First-principles data

formula  case  functional  remark  energy of the transition state with respect to a lone neutral passivated site and a free HF molecule [eV]
As dangling bond (back-bonds to one As, one Ga and one In) near Al2O3 on In0.5Ga0.5As(001) with an As-terminated surface  1.4 Å into the In0.5Ga0.5As from interface 2, the lower As-terminated (001) face of In0.5Ga0.5As against Al2O3, total charge 0, reaction: among the atoms of As-H + HF, a step that breaks As-H, As-H and Al-F and forms As-F and H-H  HSE06  one path at one site in one model; a more direct path may be much lower; an end point may not be fully relaxed; more than one step, with one saddle converged; not checked against measurements  0.81
an As dangling bond (backed by two Ga) near the interface of Al2O3 on As-terminated GaAs(001)  0.7 Å into the GaAs from interface 1, the upper As-terminated (001) face of GaAs against Al2O3, total charge 0, reaction: among the atoms of As-H + HF, a step that breaks As-H and F-H and forms As-As and H-H  RPBE  one path at one site in one model; a more direct path may be much lower; a doubtful saddle; no saddle lies above both ends; not checked against measurements  0.43